At the r2SCAN+D3(BJ) level, H4SnN2F2 (space group C2/m, No. 12) (+0.75% [001]/[010] shear strain) shows a strain-induced change in total energy of 0.005 meV/atom and a shearing stress (τ) of 0.058 GPa.
At the GGA-PBEsol level, a sheet of GeBi2Te4 (+1% biaxial strain in its plane) shows a strain-induced change in total energy of 1.472 meV/atom and an average in-plane stress (tensile positive) of 1.008 N/m.
At the DFT-LDA level, Mo2SeTe3 (space group P3m1) (-1% uniaxial strain along [0001]) shows a strain-induced change in total energy of 0.538 meV/atom and a uniaxial stress (tension positive) of -0.577 GPa.
At the GGA-PBEsol level, LiAu2 (space group P-3m1, No. 164) (+3.6% (0001) biaxial strain) (remark: doubtful) shows a strain-induced change in total energy of 32.45 meV/atom.
At the GGA-PBEsol level, ferroelectric orthorhombic ZrO2 ((001) in-plane biaxial strain of -1.5%, no out-of-plane cell relaxation) shows a strain-induced change in total energy of 9.295 meV/atom and a mean in-plane stress σ∥ (positive = tensile) of -8.596 GPa.
At the PET-MAD-S 1.6 (machine-learned potential) level, PbBaZr2O6 (space group P4/mmm, No. 123) (+1% uniaxial deformation along [100]) shows a strain-induced change in total energy of 1.218 meV/atom and a uniaxial stress (tension positive) of 2.647 GPa.
At the GGA-PBEsol level, Rb4KNaAu2O2 (space group P4/mmm, No. 123) (-4.5% (001) biaxial strain) shows a strain-induced change in total energy of 20.13 meV/atom and a mean in-plane stress σ∥ (positive = tensile) of -2.581 GPa.
At the SevenNet-l3i5 (machine-learned potential) level, HfTiW2Mo2 (space group Imm2, No. 44) (-2% (001) biaxial strain) shows a strain-induced change in total energy of 9.085 meV/atom and a mean in-plane stress σ∥ (positive = tensile) of -4.113 GPa.
According to GGA-PBEsol, rhombohedral LiNbO3 (space group R3c, No. 161) (-1% (10-10) biaxial strain) has a strain-induced change in total energy of 1.864 meV/atom and a mean in-plane stress σ∥ (positive = tensile) of -2.543 GPa.
According to CHGNet 0.3.0 (machine-learned potential), GaAl2Sb2As (space group Imm2, No. 44) (+0.5% (001) biaxial strain) has a strain-induced change in total energy of 0.123 meV/atom and a mean in-plane stress σ∥ (positive = tensile) of 0.151 GPa.
According to GGA-PBEsol, CsLaS2 (space group R-3m) (+3% biaxial strain in the (0001) plane, other dimensions held) has a strain-induced change in total energy of 16.31 meV/atom and a mean in-plane stress σ∥ (positive = tensile) of 2.627 GPa.
According to SevenNet-0 (machine-learned potential), Sc2AlN3 (space group P-3m1, No. 164) (+2.4% uniaxial deformation along [0001]) has a strain-induced change in total energy of 6.556 meV/atom and a uniaxial stress (tension positive) of 8.495 GPa.
At the SevenNet-l3i5 (machine-learned potential) level, GeSi3 (space group Pmn21) (+3% biaxial strain in the (010) plane) shows a strain-induced change in total energy of 18.52 meV/atom and a mean in-plane stress σ∥ (positive = tensile) of 4.511 GPa.
At the PET-OMat-S (machine-learned potential) level, Fe2Co (space group Fmmm, No. 69) (-0.75% (010) biaxial strain) shows a strain-induced change in total energy of 1.319 meV/atom and a mean in-plane stress σ∥ (positive = tensile) of -2.522 GPa.
At the MEAM (force field) level, TiN ((110) in-plane biaxial strain of +1.5%, no out-of-plane cell relaxation) shows a strain-induced change in total energy of 9.916 meV/atom and a mean in-plane stress σ∥ (positive = tensile) of 10.69 GPa.
According to GGA-PBE, a sheet of BiSbS3 (+1.5% uniaxial strain in its plane, at right angles to a shortest lattice vector, other dimensions held) has a strain-induced change in total energy of 1.411 meV/atom and a σ2D (uniaxial, tensile positive) of 1.100 N/m.
At the MACE-MPA-0 (machine-learned potential) level, GeSi3C6 (space group Cm, No. 8) ((001) in-plane biaxial strain of +2%, no out-of-plane cell relaxation) (remark: doubtful: this method may have relaxed the cell to another structure than the given one) shows a strain-induced change in total energy of 8.084 meV/atom and a mean in-plane stress σ∥ (positive = tensile) of 5.942 GPa.
According to PET-OMat-S (machine-learned potential), NiAl2O4 (space group Fd-3m, No. 227) (+1.5% uniaxial deformation along [110]) has a strain-induced change in total energy of 1.336 meV/atom and a uniaxial stress (tension positive) of 3.070 GPa.
At the PET-MAD-S 1.6 (machine-learned potential) level, PtAg2H2 (space group Immm, No. 71) (+1.5% strain along [010], no Poisson relaxation) shows a strain-induced change in total energy of 0.939 meV/atom and a uniaxial stress (tension positive) of 1.648 GPa.
According to DFT-LDA, SnSi2Ge3 (space group I-4m2, No. 119) (+3.6% [100]/[001] shear strain) (remark: doubtful: it includes the strain energy of another functional's geometry) has a strain-induced change in total energy of 5.003 meV/atom.
At the PET-OMAD-S (machine-learned potential) level, CsTlCl3 (space group Fm-3m) (-1% uniaxial strain along [110]) shows a strain-induced change in total energy of 0.055 meV/atom and a uniaxial stress (tension positive) of -0.072 GPa.
According to PET-OMat-S (machine-learned potential), V2CrTa3C6 (space group C2/m, No. 12) ((100) in-plane biaxial strain of +2.4%, no out-of-plane cell relaxation) has a strain-induced change in total energy of 21.82 meV/atom and a mean in-plane stress σ∥ (positive = tensile) of 13.92 GPa.
At the GGA-PBE level, geikielite (MgTiO3) (space group R-3, No. 148) ((0001) in-plane biaxial strain of +2%, no out-of-plane cell relaxation) shows a strain-induced change in total energy of 10.59 meV/atom and a mean in-plane stress σ∥ (positive = tensile) of 8.152 GPa.
According to PET-MAD-S 1.6 (machine-learned potential), sinoite (Si2N2O) (-3% (001) biaxial strain) has a strain-induced change in total energy of 19.68 meV/atom and a mean in-plane stress σ∥ (positive = tensile) of -8.479 GPa.